{"formula": "VP2O6", "sg": "C2/c", "xc": "r2SCAN+U", "average Bader charge of V [e]": 1.61, "average Bader charge of P [e]": 3.89, "average Bader charge of O [e]": -1.57}
{"formula": "YBi4S7", "sg": "Cm", "xc": "r2SCAN+rVV10", "average Bader charge of Y [e]": 2.03, "average Bader charge of Bi [e]": 1.28, "average Bader charge of S [e]": -1.02}
{"formula": "Na3CaMg3AlF14", "sg": "R-3m", "xc": "r2SCAN", "average Bader charge of Na [e]": 0.91, "average Bader charge of Ca [e]": 1.70, "average Bader charge of Mg [e]": 1.79, "average Bader charge of Al [e]": 2.64, "average Bader charge of F [e]": -0.89}
{"formula": "SrPt2Bi4", "sg": "P42/mnm", "xc": "r2SCAN+rVV10", "average Bader charge of Sr [e]": 1.43, "average Bader charge of Pt [e]": -1.06, "average Bader charge of Bi [e]": 0.17}
{"formula": "Nb2WCr", "sg": "P4/mmm", "xc": "r2SCAN", "average Bader charge of Nb [e]": 0.54, "average Bader charge of W [e]": -0.93, "average Bader charge of Cr [e]": -0.15}
{"formula": "rock-salt lutetium bismuthide", "xc": "r2SCAN+rVV10", "average Bader charge of Lu [e]": 1.66, "average Bader charge of Bi [e]": -1.66}
{"formula": "ZrMoMn4", "sg": "F-43m", "xc": "r2SCAN", "average Bader charge of Zr [e]": 1.38, "average Bader charge of Mo [e]": -0.33, "average Bader charge of Mn [e]": -0.26}
{"formula": "Y2RhPtSi4", "sg": "Amm2", "xc": "r2SCAN", "average Bader charge of Y [e]": 1.74, "average Bader charge of Rh [e]": -1.74, "average Bader charge of Pt [e]": -2.35, "average Bader charge of Si [e]": 0.15}
{"formula": "Ca6AuIn5", "sg": "Cmmm", "xc": "r2SCAN", "average Bader charge of Ca [e]": 1.32, "average Bader charge of Au [e]": -1.67, "average Bader charge of In [e]": -1.25}
{"formula": "Mg8RhIr2", "sg": "Immm", "xc": "r2SCAN", "average Bader charge of Mg [e]": 1.50, "average Bader charge of Rh [e]": -3.95, "average Bader charge of Ir [e]": -4.01}
{"formula": "C10H18N8S2", "sg": "C2/c", "xc": "r2SCAN+rVV10", "average Bader charge of C [e]": 0.22, "average Bader charge of H [e]": 0.05, "average Bader charge of N [e]": -0.45, "average Bader charge of S [e]": 0.22}
{"formula": "Ba3Au4Al2", "sg": "C2/m", "xc": "r2SCAN", "average Bader charge of Ba [e]": 1.28, "average Bader charge of Au [e]": -1.63, "average Bader charge of Al [e]": 1.33}
{"formula": "CaMg2AgAu4", "sg": "R-3m", "xc": "r2SCAN", "average Bader charge of Ca [e]": 1.44, "average Bader charge of Mg [e]": 1.60, "average Bader charge of Ag [e]": 0.05, "average Bader charge of Au [e]": -1.17}
{"formula": "LaFe4Al8", "sg": "I4/mmm", "xc": "r2SCAN", "average Bader charge of La [e]": 1.24, "average Bader charge of Fe [e]": -1.40, "average Bader charge of Al [e]": 0.55}
{"formula": "YCoRh2Ga4", "sg": "R-3m", "xc": "r2SCAN", "average Bader charge of Y [e]": 1.68, "average Bader charge of Co [e]": -0.11, "average Bader charge of Rh [e]": -1.04, "average Bader charge of Ga [e]": 0.13}
{"formula": "FrRbTe2", "sg": "Pnma", "xc": "r2SCAN+rVV10", "average Bader charge of Fr [e]": 0.76, "average Bader charge of Rb [e]": 0.79, "average Bader charge of Te [e]": -0.77}
{"formula": "Sr2CaSnO", "sg": "P4/mmm", "xc": "r2SCAN+rVV10", "average Bader charge of Sr [e]": 1.33, "average Bader charge of Ca [e]": 1.37, "average Bader charge of Sn [e]": -2.47, "average Bader charge of O [e]": -1.56}
{"formula": "BaMnPtO6", "sg": "P312", "xc": "r2SCAN", "average Bader charge of Ba [e]": 1.71, "average Bader charge of Mn [e]": 2.01, "average Bader charge of Pt [e]": 1.93, "average Bader charge of O [e]": -0.94}
{"formula": "NiFeSe4", "sg": "C2/m", "xc": "r2SCAN+rVV10", "average Bader charge of Ni [e]": 0.49, "average Bader charge of Fe [e]": 0.80, "average Bader charge of Se [e]": -0.32}
{"formula": "Cu3WO6", "sg": "Pa-3", "xc": "r2SCAN+U", "average Bader charge of Cu [e]": 1.25, "average Bader charge of W [e]": 3.14, "average Bader charge of O [e]": -1.15}
{"formula": "K2SnCl4F2", "sg": "C2/m", "xc": "r2SCAN+rVV10", "average Bader charge of K [e]": 0.89, "average Bader charge of Sn [e]": 2.38, "average Bader charge of Cl [e]": -0.65, "average Bader charge of F [e]": -0.77}
{"formula": "C9H7AgN2", "sg": "P21", "xc": "r2SCAN+rVV10", "average Bader charge of Ag [e]": 0.56, "average Bader charge of C [e]": 0.18, "average Bader charge of N [e]": -1.28, "average Bader charge of H [e]": 0.06}
{"formula": "MoFe6Al5", "sg": "Immm", "xc": "r2SCAN", "average Bader charge of Mo [e]": 0.01, "average Bader charge of Fe [e]": -1.24, "average Bader charge of Al [e]": 1.48}
{"formula": "BiCr2WO8", "sg": "Cmmm", "xc": "r2SCAN+U", "average Bader charge of Bi [e]": 2.31, "average Bader charge of Cr [e]": 1.94, "average Bader charge of W [e]": 3.18, "average Bader charge of O [e]": -1.17}
{"formula": "Sc5Hf5Ge6", "sg": "Amm2", "xc": "r2SCAN", "average Bader charge of Sc [e]": 1.40, "average Bader charge of Hf [e]": 1.07, "average Bader charge of Ge [e]": -2.06}
{"formula": "La3RhAl3Ge2", "sg": "P-62m", "xc": "r2SCAN", "average Bader charge of La [e]": 1.37, "average Bader charge of Rh [e]": -2.60, "average Bader charge of Al [e]": 0.64, "average Bader charge of Ge [e]": -1.72}
{"formula": "WNi8Ir2", "sg": "P-1", "xc": "r2SCAN", "average Bader charge of W [e]": 0.84, "average Bader charge of Ni [e]": -0.01, "average Bader charge of Ir [e]": -0.38}
{"formula": "Ni4PdAl5", "sg": "P4/mmm", "xc": "r2SCAN", "average Bader charge of Ni [e]": -1.88, "average Bader charge of Pd [e]": -1.70, "average Bader charge of Al [e]": 1.85}
{"formula": "tin(IV) sulfide", "sg": "R-3m", "xc": "r2SCAN+rVV10", "average Bader charge of Sn [e]": 1.69, "average Bader charge of S [e]": -0.85}
{"formula": "Ba3Ta2S8", "sg": "R-3m", "xc": "r2SCAN+rVV10", "average Bader charge of Ba [e]": 1.56, "average Bader charge of Ta [e]": 2.08, "average Bader charge of S [e]": -1.10}
{"formula": "Ta2CoAs", "sg": "P21/m", "xc": "r2SCAN", "average Bader charge of Ta [e]": 1.18, "average Bader charge of Co [e]": -1.07, "average Bader charge of As [e]": -1.30}
{"formula": "K2HgPt(CN)6·2H2O", "sg": "P21/c", "xc": "r2SCAN+rVV10", "average Bader charge of H [e]": 0.60}